1. BaLaNi4In4 (space group P2/m), (100) surface: r²SCAN non-dissociative CO adsorption energy with the r2SCAN functional -1.65 eV